Crystal  Symmetry  Theory  Refractive index at 589 nm (along a)  Refractive index at 589 nm (along b)  Refractive index at 589 nm (along c)
AcO(NO3)  No. 59  r²SCAN shifted to the HSE06 gap  1.74  1.94  1.95